Formula & Symmetry & Case & Theory & Remark & Result \\
\hline
intermetallic Hf3Pt2NiAl3 & P-62m & (10-10) surface plane, 18.3 Å film & DFT-HSE06 & doubtful & density of states within about 0.2 eV of the Fermi energy 0.308 states/eV per atom \\
intermetallic NbMo & Pm-3m & (110) surface plane, 6.8 Å film & DFT-PBEsol & - & workfunction 4.64 eV \\
hafnium chromium silicide Hf2CrSi2 & P4/mbm & neutral vacancy on the Hf sublattice (V_Hf), 30-atom cell & PBEsol+DMFT & - & largest local d moment surviving at long times in the paramagnet 1.661 μ_B; largest equal-time local magnetic moment of any d shell 2.573 μ_B \\
NaMgAsO4 & I-4 & Si substituting for As, 1 in 5 & DFT-PBEsol & - & substitution energy E_sub -2.06 eV \\
intermetallic La3Y2 & R-3m & - & PET-OMAD-S (machine-learned potential) & without LO-TO splitting & top zone-centre optical mode 85 cm-1 \\
Hf3ZrS2Se6 & Pm & nanosheet, 1 layer & rVV10 & - & EA 5.18 eV \\
magnesium cadmium telluride MgCd5Te6 & Cm & (010) surface plane, 6.9 Å film & DFT-HSE06 & - & calculated minimum direct energy gap 2.439 eV \\
Bi2Sb4STe8 & P1 & In substituting for Bi (In_Bi) (next to 2 S and 4 Te), 1 in 4 & r2SCAN+D4 & - & substitution energy E_sub -0.40 eV \\